Simulation summary

With DFT (PBEsol), we obtain for Gd2Pd6In (space group P-3m1) an atomic volume of 18.5 Å³/atom.
Calculations on Sr2PtNiO6 (space group R-3) (-1% biaxial strain in the (11-20) plane) with SevenNet-l3i5 (machine-learned potential) yield an atomic volume of 12.7 Å³/atom.
Calculations on B2 InLa with DFT (r2SCAN) (remark: doubtful) yield an atomic volume of 31.0 Å³/atom.
Calculations on ZrPt2Se6 (space group C2/m) (-2.4% biaxial strain in the (001) plane) with rev-vdW-DF2 yield an atomic volume of 22.1 Å³/atom.